{"formula": "AlSiP", "sg": "P3m1", "case": "temperature: 300, grain: 20", "xc": "r²SCAN+rVV10", "lattice contribution to the thermal conductivity at 300 K, maximized over direction (Boltzmann equation, r2SCAN functional) [W/m·K]": 93.62, "isotope-pure κph at T = 300 K, averaged over directions (BTE, r2SCAN) [W/m·K]": 90.83, "r2SCAN BTE 4ph share of heat-carrying phonon scattering at T = 300 K [%]": 7.8, "Λ50 at 300 K (phonon BTE, r2SCAN) [nm]": 224.6, "r2SCAN-BTE κl ∥ a at 300 K [W/m·K]": 93.62, "b-axis κl at T = 300 K obtained by solving the BTE with the r²SCAN functional [W/m·K]": 93.62}